Calculated properties

hybrid DFT (HSE06) run on β-Ga2O3 (space group C2/m), W on Ga's site, charge +1, spin 1, on the Ga site with 6 O at a mean 2.00 Å, about C1 symmetry, nucleus: Ga with 4 O at 1.82 to 1.87 Å, 3.36 Å from the atom with the most spin finished: ⁶⁹Ga quadrupole coupling constant = 19.3 MHz, asymmetry parameter η = 0.10, site spin magnetisation (Voronoi-cell integration) = 0.007 electrons, s-projected spin magnetization within the atom's PAW sphere = 0.004 electrons, site-projected net spin of p character (PAW sphere) = 0.004 electrons, atomic d spin population ρ_d (PAW sphere) = 0.001 electrons